First-principles data

Q: What does rev-vdW-DF2//r²SCAN+rVV10 give for the ligand transfer F* + AlH(CH3)2 → H* + AlF(CH3)2, which hands H to a top Hf atom (originally bonded to 5 F and 3 O) on fluorinated monoclinic HfO2(-111), with 18.3 F per nm² (1.31 nm² cell) (remark: not checked against measurements; other bonds change too; the starting site has a lower form; the surface is metastable, as it has a lower form)?
A: The net reaction energy including product desorption, relative to the separated reactants is -0.14 eV, the energy of the adsorbed product state with respect to the separated reactants is -2.20 eV and the energy change on desorption of the gaseous product is 2.06 eV.

Task: estimate the PBE0-D3(BJ) on r²SCAN+rVV10 geometries result for the reaction Zr-O + HCl → Zr-Cl + H-O of one molecule with one Zr-O bond in amorphous-phase ZrO2 (lowest found in a search over such bonds) (remark: the same calculation in r2SCAN+rVV10 missed its lab check on reaction energies; a learned potential made the glass; the search is unsure in glasses with a metal; includes a lasting rearrangement of the glass).
Answer: product-state energy with the free molecule plus empty glass as the zero of energy (negative = more stable) -0.58 eV